Fe2OSe in Cmmm, -1% biaxial strain in the (001) plane | GGA-PBEsol | longest Fe bond length in the first coordination shell 1.901 Å | relative change in the (001) interplanar spacing 1.732 %
hexagonal HgAl5 in P-6m2 | PET-OMAD-S (machine-learned potential) | elastic constant C11 79.22 GPa | elastic constant C12 89.84 GPa | elastic constant C13 59.44 GPa | elastic constant C33 95.34 GPa | elastic constant C44 5.50 GPa